Computed values

With r2SCAN, we obtain for CuPS (Pnma) a D_calc of 4.05 g/cc, a formation energy with respect to competing phases of 3 meV per atom and an E_coh per atom of 3.71 eV per atom.
With r2SCAN, we obtain for hexagonal Gd6FeBi2 (P-62m, hexagonal) a D_calc of 8.99 g/cc, a formation energy with respect to competing phases of -13 meV per atom, an E_coh per atom of 4.26 eV per atom and a total DOS at the Fermi energy of 0.63 per eV per atom.
With PBEsol, we obtain for tetragonal Ti8CN4 (P-4m2, tetragonal) a D_calc of 5.03 g/cc, a formation energy with respect to competing phases of 56 meV per atom and a total DOS at the Fermi energy of 0.57 per eV per atom.
With r2SCAN, we obtain for tetragonal ordered In0.5Al0.5Se (I4/mcm, tetragonal) a D_calc of 4.77 g/cc, a formation energy with respect to competing phases of 50 meV per atom and an E_coh per atom of 3.56 eV per atom.
With r2SCAN, we obtain for triclinic PdAl7W12O48 (P1, triclinic) a D_calc of 5.20 g/cc, a formation energy with respect to competing phases of 31 meV per atom and an E_coh per atom of 6.31 eV per atom.
With r2SCAN, we obtain for tetragonal ZnBe3Te4 (I-42m, tetragonal) a D_calc of 5.21 g/cc, a formation energy with respect to competing phases of 10 meV per atom and an E_coh per atom of 3.22 eV per atom.
With r2SCAN, we obtain for tetragonal Nb4SiB (P4/mcc, tetragonal) a D_calc of 7.58 g/cc, a formation energy with respect to competing phases of 42 meV per atom, an E_coh per atom of 6.70 eV per atom and a total DOS at the Fermi energy of 0.44 per eV per atom.
With r2SCAN, we obtain for orthorhombic SrCa3Pt (Cmmm, orthorhombic) a D_calc of 3.79 g/cc, a formation energy with respect to competing phases of 33 meV per atom, an E_coh per atom of 3.23 eV per atom and a total DOS at the Fermi energy of 0.68 per eV per atom.
Calculations on triclinic CuNi7S16 (P-1, triclinic) with HSE06 yield a D_calc of 4.31 g/cc and a formation energy with respect to competing phases of 16 meV per atom.
Calculations on NaLaTe2 (P21/m) with r2SCAN yield a D_calc of 5.35 g/cc and an E_coh per atom of 3.96 eV per atom.
Calculations on monoclinic ZrSnO4 (C2/c, monoclinic) with r2SCAN+rVV10 yield a D_calc of 6.66 g/cc and an E_coh per atom of 6.29 eV per atom.
Calculations on Mn2Se3 (R-3) with r2SCAN yield a D_calc of 5.37 g/cc, a formation energy with respect to competing phases of 26 meV per atom, an E_coh per atom of 3.56 eV per atom and a total DOS at the Fermi energy of 0.46 per eV per atom.